Simulation summary

- amorphous InGaZnO$_4$ cooled from the melt at 3 K/ps, O atom (bonded to 1 In, 1 Ga and 1 Zn; 3.24 Å from the defect) at an O vacancy (charge +2; the missing O was bonded to 1 In, 2 Ga and 1 Zn; nearest metals In at 2.2 Å, Zn at 2.4 Å, Ga at 2.5 Å, Ga at 2.8 Å and In at 3.1 Å): HSE06 on r²SCAN geometries (remark: such values missed their lab check; a learned potential made the glass) ¹⁷O C_Q 5.76 MHz